Simulation summary

| Compound | Space group | Theory | Result |
|---|---|---|---|
| Nb2VCo3 | P63/mmc, #194 | r²SCAN | nearest neighbours (Co–Co) 2.37 Å; nearest neighbours (V–Co) 2.40 Å; nearest neighbours (Nb–Co) 2.76 Å |
| BaSnSb2 | I4/mcm | r2SCAN+rVV10 | plasma frequency 1.54 eV; rms Fermi velocity 4.51 ×10⁵ m/s; resistivity times mean free path 102 ×10⁻¹⁶ Ω m²; lowest plasma frequency 1.43 eV; highest plasma frequency 1.75 eV; resistivity times mean free path along best axis 85.8 ×10⁻¹⁶ Ω m² |
| Na2Mn3O7 | P-1, #2 | r2SCAN+U | mean Bader basin volume (Na) 8.8 Å³; mean Bader basin volume (Mn) 6.7 Å³; mean Bader basin volume (O) 14.2 Å³ |
| HfZn2Sn | P4/mmm, #123 | r²SCAN | reflectance (450 nm) 56 %; reflectance (550 nm) 57 %; reflectance (633 nm) 52 %; reflectance (650 nm) 52 % |
| Zr3Rh2PdZn2Al | Amm2, #38 | r²SCAN | electrons per atom (filled shells, Zr 4d) 3.1; band centre from the Fermi level (filled shells, Zr 4d) -2.34 eV; electrons per atom (filled shells, Rh 4d) 8.4; band centre from the Fermi level (filled shells, Rh 4d) -3.02 eV; electrons per atom (filled shells, Pd 4d) 9.4; band centre from the Fermi level (filled shells, Pd 4d) -3.78 eV |
| CaPd5 | P6/mmm, #191 | r²SCAN | absorption of a small sphere in water (400 to 700 nm) 20 μm²/μm³; absorption of a small sphere in water (700 to 1350 nm) 3.9 μm²/μm³ |
| TlAuBr3 | Cmc21, #36 | r2SCAN+rVV10 | band centre from the Fermi level (filled shells, Br 4p) -2.81 eV |
| Ca2Cu4GeSi3 | P-4m2, #115 | r²SCAN | interband ε2 (0.5 eV) 46; interband ε2 (0.75 eV) 28; interband ε2 (1 eV) 17; interband ε2 (1.25 eV) 16; interband ε2 (1.5 eV) 17; interband ε2 (2 eV) 9.0 |
| NiV3O8 | C2 | r2SCAN+U | electron mass (at 12° from [10−1]) 25 m_e; electron mass (along b) 26 m_e; electron mass (at 16° from [101]) 47 m_e |
| DyMn2Si2 | I4/mmm | r²SCAN | elastic constant (C11) 216 GPa; elastic constant (C12) 109 GPa; elastic constant (C13) 74.8 GPa; elastic constant (C33) 227 GPa; elastic constant (C44) 108 GPa; elastic constant (C66) 122 GPa |
| InSnSb | Cm, #8 | r2SCAN+rVV10 | band centre from the Fermi level (filled shells, Sn 5p) -3.18 eV; electrons per atom (filled shells, Sb 5s) 1.6; band centre from the Fermi level (filled shells, Sb 5s) -9.18 eV; electrons per atom (filled shells, Sb 5p) 3.2; band centre from the Fermi level (filled shells, Sb 5p) -3.07 eV |
| Y2IrCu | Fm-3m, #225 | r²SCAN | interband ε2 (3 eV) 8.3; interband ε2 (5 eV) 14 |